BiKCs2F6 (I4/m, #87) by r2SCAN -> density 4.76 g/cm³, energy above competing phases -18 meV/atom, cohesive energy 3.84 eV/atom
Ag4Y5KO10 (P63/mmc, #194) by r2SCAN -> density 5.44 g/cm³, energy above competing phases 3 meV/atom, cohesive energy 5.65 eV/atom
URhSb (F-43m) by PBE -> density 10.89 g/cm³, cohesive energy 5.40 eV/atom, states at Fermi level 2.94 per eV per atom
Mn2Rb3F9 (Cm, #8) by r²SCAN+U+rVV10 -> density 3.96 g/cm³, energy above competing phases 64 meV/atom
Co17La2 (R-3m, #166) by r2SCAN -> density 8.49 g/cm³, energy above competing phases 29 meV/atom, cohesive energy 4.63 eV/atom, states at Fermi level 0.95 per eV per atom
WHgCa2O6 (P21/c, #14) by r2SCAN -> density 7.13 g/cm³, energy above competing phases 83 meV/atom, cohesive energy 5.37 eV/atom
TaCoBa2O6 (I4/mmm, #139) by r²SCAN+U -> density 7.61 g/cm³, energy above competing phases 27 meV/atom
D03-type AlV3 by r2SCAN -> density 5.25 g/cm³, energy above competing phases -102 meV/atom, cohesive energy 4.68 eV/atom
Os2NdP2 (I4/mmm, #139) by r2SCAN -> density 11.33 g/cm³, energy above competing phases 69 meV/atom, states at Fermi level 0.37 per eV per atom
ZnKAs (P63/mmc, #194) by r2SCAN -> density 3.79 g/cm³, energy above competing phases -103 meV/atom, cohesive energy 2.34 eV/atom
Na2PtS2 (Immm) by r2SCAN -> density 5.09 g/cm³, energy above competing phases 17 meV/atom, cohesive energy 3.76 eV/atom
Ni2CoFe (P4/mmm, #123) by r2SCAN -> density 8.87 g/cm³, energy above competing phases 23 meV/atom, cohesive energy 4.78 eV/atom, states at Fermi level 0.59 per eV per atom
BiAuLiNa (Amm2, #38) by PBE -> density 7.27 g/cm³, energy above competing phases 50 meV/atom, cohesive energy 2.45 eV/atom
Ni2O3 (R-3c, #167) by r²SCAN+U -> density 6.03 g/cm³, states at Fermi level 0.303 per eV per atom [experiment: Ni2O3 (phase not stated): density = 4.83 g/cm³]
BiGeTaO6 (Cc, #9) by r²SCAN+rVV10 -> density 7.76 g/cm³, energy above competing phases 37 meV/atom, cohesive energy 5.81 eV/atom
ThCr2Si2O8 (P422, #89) by r²SCAN+U -> density 5.97 g/cm³, energy above competing phases 195 meV/atom
CsCl-type AgGd by PBE -> density 8.79 g/cm³, energy above competing phases -100 meV/atom, cohesive energy 3.43 eV/atom, states at Fermi level 0.74 per eV per atom
HfTa4C5 (I4/m) by PBE -> density 13.98 g/cm³, energy above competing phases 1 meV/atom, cohesive energy 8.50 eV/atom, states at Fermi level 0.30 per eV per atom
AlCa6Li (I4/mmm, #139) by r2SCAN -> density 1.61 g/cm³, energy above competing phases 25 meV/atom, cohesive energy 2.27 eV/atom, states at Fermi level 0.98 per eV per atom
GaCd3SbTe3 (R3m, #160) by r²SCAN+D3 -> density 5.74 g/cm³, energy above competing phases 33 meV/atom
TaRb3Te5 (P-62m, #189) by r²SCAN+rVV10 -> density 5.50 g/cm³, cohesive energy 3.44 eV/atom, states at Fermi level 0.459 per eV per atom
natisite-type TiLi2SiO5 by r2SCAN -> density 3.11 g/cm³, energy above competing phases -16 meV/atom, cohesive energy 5.92 eV/atom
PuCa2F7 (Immm, #71) by r2SCAN -> density 5.82 g/cm³, energy above competing phases 91 meV/atom, cohesive energy 5.49 eV/atom
HgS (Pnma, #62) by r²SCAN+rVV10 -> density 7.93 g/cm³, cohesive energy 2.13 eV/atom [experiment: HgS (cinnabar, P3121): density = 8.1 g/cm³; HgS (phase not stated): cohesive energy = 398.3 kJ/mol (enthalpy of atomisation at 298 K)]